{"formula": "tetragonal In₂BSb₃", "sg": "I4̄m2, #119", "xc": "HSE06", "calculated band gap [eV]": 0.00}
{"formula": "LaNiPdAs2", "sg": "I-4m2", "case": "+1% biaxial strain in the (110) plane", "xc": "MACE-MPA-0 (machine-learned potential)", "atomic volume [Å³/atom]": 18.8}
{"formula": "trigonal Al₂InP₃", "sg": "P3m1, #156", "xc": "WC", "atomic volume [Å³/atom]": 22.0}
{"formula": "hexagonal Cr₃N", "sg": "P6₃22, #182", "case": "-1.5% biaxial strain parallel to (0001)", "xc": "HSE06", "calculated band gap [eV]": 0.00}